a-InGaO (In:Ga = 2:1), O atom (neighbours Ga at 1.95 Å (which has 5 O), Ga at 2.11 Å (4 O), In at 2.15 Å (5 O), In at 2.22 Å (5 O); 2.49 Å from the defect) at an O vacancy holding two H (charge 0; as two H on metals; the missing O was bonded to 3 In and 1 Ga; nearest metals Ga at 1.9 Å, In at 2.2 Å, In at 2.3 Å, In at 2.5 Å and In at 3.4 Å) | LAK on r2SCAN geometries (remark: such values missed their lab check; a learned potential made the glass; the sign means little, as η is near 1) | quadrupole coupling C_Q of ¹⁷O -1.58 MHz | field-gradient asymmetry η 0.83
one Pd atom on a free-standing pristine PtSe$_2$ monolayer with the octahedral 1T structure, at the transition state for passing through | r2SCAN+rVV10 | distance from the sheet's mid-plane 0.31 Å | Bader charge of Pd 0.15 e | Hirshfeld moment of Pd 0.00 μB | net spin moment 0 μB | shortest Pd-Se distance 2.35 Å | shortest Pd-Pt distance 2.61 Å